Computed values

[r²SCAN ΔSCF on r²SCAN+rVV10 geometries] clean amorphous InGaZnO4 surface, N atom (in C6H18N3Ti; bonded to 2 C and Ti, and to Zn of the surface; one of 2 alike) of reacted Ti(NMe2)4 (split into C6H18N3Ti (on O and Zn) and C2H6N (on Ga)), coverage = 0.86/nm2 (remark: not checked against measurements; one small patch, and a learned potential made the glass; other products may be lower): N 1s CLS vs. N bonded to 2 C and Ti in gaseous tetrakis(dimethylamido)titanium(IV) = 1.86 eV, initial-state part of the N 1s shift (relative to N bonded to 2 C and Ti in gaseous Ti(NMe2)4) = 2.85 eV, final-state (screening) part of the N 1s shift (relative to N bonded to 2 C and Ti in gaseous Ti(NMe2)4) = -0.99 eV
[PBEsol ΔSCF on r²SCAN geometries] beta-Si3N4, complex of a boron dopant on a silicon site and a nitrogen-site vacancy, charge +2, on the N site with 3 Si at 1.73 Å, atom: N with 1 B at 1.47 Å and 2 Si at 1.76 Å, 1.5 Å from the defect (remark: such values missed their lab check): ΔE_B(N 1s) relative to the same site in the perfect lattice = 1.07 eV, N 1s core-level binding energy shift relative to the average over N sites in the perfect crystal = 1.17 eV